At the CCSD(T)//ωB97X-D3(BJ) level, the formation of Rh(CO)2 and GeH3Cl from RhCl(CO)2 and GeH3 via gas-phase abstraction (remark: the same calculation in ωB97M-V missed its lab check on transition metals' reaction enthalpies) shows a ΔH of reaction at 298 K of -30.3 kJ/mol.

According to PBE0-D3(BJ)//ωB97X-D3(BJ), the gas-phase metathesis of ReF6 with SiH3N(CH3)2 to form Re(N(CH3)2)F5 and SiH3F (remark: not checked against measurements; strong spin-orbit coupling is left out) has a ΔH of reaction at 298 K of -156.8 kJ/mol.